Relaxed structures from a DFT study of Ga on Al's site near the interface of amorphous Al2O3 on amorphous InGa3Zn2O8

They can include metastable forms and reference structures, such as a clean host or a free molecule. Learned potentials proposed many of the starting structures, and made any amorphous part.

A periodic cell (Al103Ga61In20O316Zn40), relaxed in HSE06:
540
Lattice="11 11 0 -11 11 0 0 0 25.3497" pbc="T T T"
Ga -2.639 3.921 0.212
O -3.144 9.358 0.221
O 7.924 9.431 0.2
Ga -2.63 14.958 0.222
O 0.266 9.896 0.274
O 0.294 20.902 0.273
In 2.514 3.874 0.389
In 2.526 14.899 0.4
O -5.396 7.189 0.697
Zn -3.488 11.297 0.694
Zn 7.592 11.355 0.726
Zn -7.408 11.68 0.671
Zn 3.579 11.684 0.664
O 5.55 7.161 0.776
Ga -1.427 9.081 0.924
Ga 5.539 16.239 0.948
Ga -1.391 20.092 0.928
Ga 3.405 7.306 0.987
Ga -5.49 16.189 0.959
Ga 3.449 18.333 0.981
O 3.655 5.437 1.135
O -2.07 5.474 1.148
O 3.682 16.464 1.125
In -0.043 6.182 1.232
O 1.488 7.71 1.18
O -5.234 14.166 1.194
O 5.786 14.193 1.198
O -2.055 16.505 1.152
In -0.021 17.192 1.237
O 1.519 18.715 1.177
O -2.03 2.842 1.594
O -2.031 13.874 1.597
O 0.339 0.996 1.729
Zn -0.08 2.88 1.655
O -7.713 10.124 1.748
O 3.269 10.129 1.743
O 0.325 11.995 1.728
O -8.037 13.298 1.674
O 2.961 13.307 1.67
Zn -0.081 13.883 1.652
Zn -9.552 9.686 1.888
Zn 1.429 9.685 1.882
O -2.032 10.536 2.144
O 8.99 10.544 2.159
O -4.729 11.35 2.199
O 6.297 11.363 2.184
O -1.139 7.792 2.324
O 0.731 15.484 2.342
O -1.122 18.807 2.331
O 0.708 4.484 2.354
Ga -4.963 13.095 2.622
Ga 6.04 13.101 2.613
O -5.017 5.521 2.785
Zn -2.711 6.412 2.766
O -7.07 7.819 2.754
O 3.891 7.814 2.754
O -5.027 16.489 2.787
Zn -2.695 17.428 2.778
O -3.761 8.003 3.104
O 7.221 8.009 3.05
Ga -0.72 11.385 3.128
Ga 10.3 11.39 3.138
Zn -2.324 3.676 3.268
Ga -5.393 7.294 3.332
Ga 5.589 7.279 3.265
Zn -2.334 14.685 3.277
Ga -7.151 9.885 3.461
Ga 3.832 9.882 3.453
In -3.718 10.009 3.477
In 7.281 10.007 3.469
Ga -8.179 13.024 3.458
Ga 2.817 13.024 3.453
O 0.364 9.839 3.587
O 0.383 20.845 3.593
O 0.936 6.734 3.906
O -3.722 13.446 3.939
O -6.353 13.543 3.865
O 4.647 13.545 3.854
O 7.276 13.451 3.939
Zn -6.239 15.581 3.928
Zn 4.767 15.582 3.903
O 0.945 17.737 3.892
Ga -0.304 8.082 3.959
Ga -0.287 19.091 3.966
Ga 1.246 4.825 4.083
O -8.134 11.363 4.142
O 2.853 11.364 4.137
Ga 1.255 15.826 4.075
O -0.995 1.829 4.293
O -2.315 5.238 4.302
Zn 2.79 7.141 4.309
O -1 12.828 4.285
O -2.323 16.248 4.311
Zn 2.8 18.141 4.293
O -5.585 9.752 4.397
O 5.408 9.769 4.375
O 1.754 2.962 4.576
O 1.754 13.963 4.574
O 3.088 5.214 4.681
O 3.096 16.215 4.662
O -8.048 8.92 5.018
O 2.948 8.925 5.017
O -2.391 10.671 4.962
O 8.604 10.67 4.959
O 5.136 7.22 5.116
Zn -9.4 10.344 5.127
Zn 1.585 10.34 5.114
O -5.872 7.215 5.156
Ga -2.701 12.517 5.213
Ga 8.299 12.516 5.209
O -0.98 8.026 5.635
Ga -5.533 13.455 5.572
Ga 5.472 13.459 5.56
O -5.104 15.258 5.633
O 5.896 15.265 5.619
O -0.973 19.029 5.637
O 0.515 4.697 5.828
O 0.515 15.703 5.817
Zn -0.304 2.907 5.875
Ga 4.615 8.849 5.945
Zn -0.307 13.913 5.864
Ga -6.399 8.846 5.972
O -4.367 12.158 6.118
O 6.636 12.165 6.118
In -3.199 4.976 6.202
In -3.203 15.977 6.217
Zn 4.802 5.885 6.41
Zn 4.796 16.858 6.425
O -2.255 2.856 6.497
In 2.434 3.87 6.522
O -2.251 13.851 6.502
In 2.43 14.868 6.515
Zn -0.261 6.341 6.587
Zn -0.257 17.341 6.59
In -1.893 9.574 6.714
In 9.112 9.578 6.71
O 0.577 10.298 6.705
O -6.966 13.442 6.746
O 4.04 13.45 6.735
O 0.584 21.302 6.711
O -6.471 10.437 6.994
O 4.538 10.436 6.974
O -3.913 9.177 7.243
O 7.094 9.18 7.234
Ga -4.701 10.819 7.38
Ga 6.301 10.82 7.375
O 0.957 2.479 7.458
O -1.825 5.723 7.465
O 1.32 7.065 7.484
O 0.952 13.482 7.452
O -1.815 16.721 7.471
O 1.314 18.073 7.492
O -4.693 17.023 7.648
O 3.631 5.095 7.733
O -4.7 6.005 7.664
O 3.606 16.092 7.736
O -6.786 8.043 7.784
O 4.225 8.042 7.76
Ga 0.853 8.757 7.789
Zn -9.504 11.608 7.788
Zn 1.488 11.61 7.768
Ga 0.854 19.764 7.8
O -2.139 11.26 8.102
O 8.866 11.265 8.091
Ga 4.435 12.924 8.443
O -0.89 8.844 8.476
Ga -6.562 12.923 8.455
In -2.959 13.215 8.494
In 8.038 13.216 8.48
O -0.891 19.864 8.489
Ga 3.862 9.778 8.644
Zn 2.878 6.708 8.695
Ga -7.141 9.78 8.671
O -4.88 12.165 8.702
O 6.118 12.168 8.697
Zn 2.861 17.696 8.711
In -4.831 7.822 8.784
In 6.178 7.828 8.775
O -8.961 9.525 8.932
O 2.045 9.512 8.917
O -7.85 11.737 8.9
O 3.146 11.731 8.869
Ga -5.56 15.838 8.933
O -3.882 14.995 9.042
Ga 5.449 15.831 8.958
O -3.879 3.986 9.08
Ga 0.369 2.748 9.23
Zn -2.224 5.128 9.235
Ga 0.368 13.746 9.224
Zn -2.221 16.131 9.242
O -1.356 3.215 9.527
O -1.351 14.222 9.546
O -5.528 9.698 9.638
O 5.473 9.702 9.617
O 4.479 14.3 9.649
O 0.262 0.88 9.712
O 0.261 11.878 9.705
O -6.512 14.304 9.655
O 1.613 3.963 9.845
Ga 9.601 10.941 9.793
Ga -1.406 10.955 9.809
Ga -1.511 7.918 9.927
O 1.598 14.959 9.863
Ga -1.503 18.916 9.935
O -6.143 6.295 9.973
O 4.861 6.302 9.961
O -3.226 7.314 9.978
O -3.221 18.319 9.973
O -0.94 6.242 10.364
Zn 1.939 11.045 10.359
Zn -9.066 11.06 10.386
O -0.94 17.24 10.379
O 2.119 6.924 10.639
Zn -4.707 11.245 10.569
Zn 6.288 11.243 10.562
O -2.784 12.025 10.576
O 8.217 12.005 10.57
O 2.102 17.909 10.648
Ga 3.085 3.357 10.836
Ga 3.079 14.351 10.835
O -1.211 9.481 10.996
O -1.205 20.482 11.001
In 0.74 5.425 11.169
In 0.72 16.4 11.212
O 2.99 9.802 11.346
O -8.025 9.805 11.366
O 2.449 12.747 11.513
O -8.552 12.77 11.545
In -1.863 2.588 11.669
In -1.839 13.605 11.693
Zn -3.159 17.316 11.748
Zn -3.156 6.311 11.751
Ga 4.442 6.37 11.763
Ga 4.442 17.36 11.776
Ga 2.208 8.287 11.913
Ga 2.202 19.275 11.912
O -0.029 3.551 11.99
O 3.569 4.671 12.048
O 3.573 15.658 12.05
O -5.669 12.02 12.079
O 5.331 12.021 12.074
O -0.015 14.549 12.078
O -2.806 15.456 12.145
O -2.789 4.452 12.159
O -4.918 6.904 12.422
O 6.079 6.92 12.412
Zn 3.686 11.155 12.537
Zn -7.302 11.142 12.557
O -0.683 1.105 12.844
Ga 1.1 1.556 12.843
O -0.697 12.063 12.819
Ga 1.079 12.538 12.797
Ga -1.137 9.103 12.854
Ga -1.138 20.1 12.856
O 3.502 7.463 12.988
O -2.494 7.846 12.967
O 0.635 8.32 12.999
O 3.505 18.465 12.99
O -2.495 18.846 12.969
O 0.635 19.327 13.006
O 0.63 5.646 13.285
O 0.665 16.649 13.31
Ga -4.796 12.858 13.422
Ga 6.201 12.853 13.421
Ga 6.749 8.244 13.549
O -9.004 11.085 13.546
O 1.981 11.06 13.516
Ga -4.252 8.237 13.551
O -2.954 13.104 13.621
O 8.044 13.107 13.623
Al 0.068 4.056 13.705
O -4.99 14.665 13.695
O 6.006 14.661 13.695
Al -3.167 4.084 13.845
Zn 4.139 4.148 13.781
O -4.429 10.029 13.795
O 6.583 10.038 13.794
Al -3.161 15.092 13.837
Al 0.155 15.062 13.847
Zn 4.132 15.134 13.784
O 1.38 13.795 14.044
O 1.308 2.867 14.08
Al 0.718 7.053 14.281
Al 0.724 18.066 14.291
O -1.27 10.022 14.442
O 9.729 10.029 14.437
O -1.443 4.03 14.607
Ga -1.54 11.942 14.58
Ga 9.464 11.95 14.591
O -1.456 15.023 14.601
O -3.482 5.603 14.805
Al -7.236 7.503 14.834
Al 3.761 7.497 14.83
O -3.48 16.609 14.8
O 4.234 5.71 15.031
O 4.224 16.707 15.028
O -5.205 7.612 15.105
O 5.798 7.616 15.1
O -7.592 9.307 15.101
O 3.402 9.3 15.091
Al 2.042 10.476 15.148
O -5.465 12.358 15.126
O 5.542 12.359 15.13
Al -8.952 10.483 15.176
O 2.113 6.785 15.266
O -0.647 7.282 15.335
Al -4.504 10.84 15.327
Al 6.508 10.844 15.328
O 2.116 17.813 15.282
O -0.648 18.29 15.338
O 3.328 3.436 15.509
O 3.331 14.434 15.52
Al -5.101 5.793 15.636
Al -5.095 16.794 15.634
Al -2.208 6.497 15.745
Al -2.208 17.5 15.743
Al 1.515 13.515 15.819
O -0.429 1.911 15.895
Al 1.484 2.524 15.854
Al 2.583 5.13 15.892
Al -1.009 8.997 15.946
O -2.912 11.378 15.91
O 8.099 11.378 15.918
O -0.425 12.91 15.876
O 0.858 15.297 15.882
Al 2.561 16.134 15.864
Al -1.017 20.004 15.942
O 0.719 9.655 16.038
O 2.338 11.958 16.048
O 0.709 20.665 16.046
O 0.889 4.287 16.116
O -2.693 8.222 16.098
O -8.67 11.976 16.055
O -2.696 19.225 16.097
Al -6.17 13.702 16.173
Al 4.837 13.703 16.175
Al -1.114 3.575 16.401
Al -1.132 14.568 16.382
O -5.222 9.8 16.53
O 5.781 9.806 16.524
O -5.131 15.128 16.487
O 5.867 15.132 16.492
Al -4.362 8.217 16.747
Al 6.633 8.218 16.744
Al -6.887 9.356 16.748
Al 4.116 9.363 16.729
O -1.943 5.186 16.938
O -1.946 16.186 16.937
O -2.83 2.878 16.956
O -6.897 7.643 17.012
O 4.112 7.654 17.006
O -2.828 13.876 16.963
O -4.243 6.379 17.178
O -4.245 17.379 17.179
Al -3.607 4.424 17.365
Al -3.612 15.423 17.365
Al -2.943 12.213 17.476
Al 8.064 12.219 17.482
O 2.715 5.32 17.63
O -8.052 10.206 17.631
O 2.966 10.202 17.64
O 2.654 16.303 17.608
O 4.403 12.95 17.667
O -6.598 12.95 17.667
O 1.636 2.541 17.812
Al 1.216 9.628 17.768
O 1.641 13.574 17.766
Al 1.199 20.63 17.78
Al -8.228 12.034 17.924
Al 2.778 12.032 17.912
O -0.715 9.125 18.1
Al 2.935 17.975 18.145
O -0.723 20.124 18.115
O -0.601 3.47 18.222
Al 1.264 4.354 18.24
Al 2.96 6.99 18.158
O 1.496 7.966 18.235
O -0.575 14.481 18.193
O 1.484 18.964 18.234
O -4.366 11.619 18.333
O 6.635 11.622 18.333
Al 1.275 15.342 18.335
O -4.067 8.536 18.474
O 6.931 8.54 18.47
O -1.533 11.825 18.471
O 9.459 11.825 18.492
Al 0.027 12.812 18.523
Al 0.024 1.815 18.561
O 0.212 5.747 18.576
O -10.018 11.208 18.603
O 0.997 11.221 18.575
O 0.213 16.741 18.592
Al -3.654 6.835 18.937
Al -3.659 17.84 18.936
Al -1.434 5.069 18.956
Al -0.152 7.445 18.952
Al -1.443 16.072 18.95
Al -0.159 18.446 18.956
O -3.397 4.791 19.085
O -1.91 6.875 19.085
O -3.398 15.788 19.084
O -1.913 17.873 19.081
Al -5.765 12.554 19.212
Al 5.236 12.557 19.212
Al -1.438 10.26 19.333
Al 9.556 10.259 19.349
Al -4.527 10.063 19.396
Al 6.475 10.07 19.39
O -6.193 9.363 19.632
O 4.823 9.364 19.657
O -7.499 11.933 19.666
O 3.497 11.939 19.664
O 3.564 6.818 19.785
O 3.555 17.8 19.767
O 1.96 4.265 20.037
O -4.946 6.445 20.092
O 6.059 6.446 20.099
O -4.943 13.915 20.132
O 6.059 13.919 20.128
O 1.97 15.254 20.065
O -2.931 10.093 20.213
O 8.06 10.079 20.227
O 0.575 12.906 20.236
O 0.563 1.894 20.273
Al -9.926 11.151 20.487
Al 1.084 11.159 20.467
Al -4.764 15.704 20.525
Al 6.238 15.705 20.521
Al -6.002 7.84 20.619
Al 5.004 7.841 20.645
O -8.808 9.743 20.592
O 2.195 9.749 20.587
O -5.181 11.467 20.623
O 5.82 11.474 20.623
O -1.125 4.712 20.679
O 0.281 7.505 20.671
Al -7.133 10.468 20.669
Al 3.869 10.475 20.673
O -1.128 15.708 20.673
O 0.28 18.5 20.673
Al 3.025 5.495 20.795
O -0.46 10.333 20.763
Al 3.034 16.498 20.812
O -0.47 21.326 20.782
Al 1.402 3.06 21.22
Al 1.396 14.039 21.239
O 4.453 4.606 21.386
O 4.457 15.6 21.381
Al 0.14 5.833 21.524
Al 1.82 8.153 21.526
Al -4.332 12.823 21.478
Al 6.666 12.83 21.477
Al 0.14 16.829 21.522
Al 1.817 19.151 21.528
O -4.657 8.617 21.571
O 6.344 8.592 21.618
O 1.896 6.256 21.912
O -7.316 8.206 21.87
O 3.679 8.214 21.884
Al -3.293 9.584 21.874
Al 7.702 9.575 21.893
O 1.895 17.252 21.917
O -3.726 4.882 22.028
O -2.658 13.352 21.978
O 8.341 13.352 21.975
O -3.73 15.876 22.034
Al -2.04 4.223 22.142
Al -2.039 15.222 22.145
O -8.231 13.452 22.238
O -9.9 11.387 22.284
O 1.096 11.412 22.262
O 2.768 13.457 22.251
O 0.514 3.996 22.388
O 0.497 14.982 22.389
O -6.996 10.937 22.472
O 4.001 10.954 22.469
Al -0.281 10.183 22.579
Al -6.782 14.386 22.648
Al -0.283 21.175 22.595
O -1.812 9.063 22.705
Al 4.219 14.39 22.651
O -1.809 20.059 22.719
O -1.121 6.043 22.763
O -3.8 11.102 22.84
O -5.293 13.449 22.839
O 5.708 13.457 22.839
O -1.108 17.036 22.765
O 7.196 11.105 22.851
O 0.901 8.833 23.031
Al -8.429 11.83 23.033
Al 2.564 11.831 23.035
O 0.903 19.819 23.035
Al -4.348 5.771 23.435
O -5.913 6.405 23.411
Al -4.35 16.766 23.443
O 5.09 6.415 23.453
Al -1.672 7.481 23.534
Al -6.707 7.92 23.47
Al 4.276 7.924 23.485
Al -5.533 10.812 23.503
Al 5.457 10.838 23.513
Al -2.476 12.358 23.461
Al 8.524 12.358 23.456
Al -1.649 18.476 23.54
O -1.675 3.786 23.936
O -0.971 11.478 23.863
O 10.029 11.483 23.875
O -1.682 14.789 23.944
O -3.343 7.117 24.02
O -3.306 18.075 24.019
Al 0.088 3.981 24.056
O -5.534 9.15 24.121
O 5.399 9.185 24.138
Al 0.085 14.977 24.062
O -6.893 14.478 24.409
O 4.107 14.497 24.409
O 2.939 8.001 24.636
O 2.969 19.028 24.632
O -8.84 11.573 24.69
O 2.142 11.558 24.686
O -4.311 4.59 24.823
Al 1.114 8.388 24.774
Al -5.232 13.582 24.759
Al 5.761 13.606 24.763
O -4.314 15.583 24.837
Al 1.139 19.39 24.776
O -5.823 11.853 24.895
O 5.159 11.888 24.896
O -3.42 12.899 24.863
O 7.585 12.928 24.857
O 0.964 5.154 25.014
O -0.669 7.707 24.983
Al -4.352 8.192 25.043
O 0.97 16.154 25.011
O -0.645 18.708 24.989
O 0.564 2.606 25.063
Ga 6.65 8.2 25.096
O 0.553 13.6 25.063
Al 0.448 0.76 25.213
Al 0.433 11.755 25.213
